Calculated properties

Ag1 Ga1 Se1 Te1 in I2_12_12_1, (110) surface, outermost layer Se, subsurface AgGa, from the bulk band edges by DFT-HSE06 => E_vac − E_VBM 5.79 eV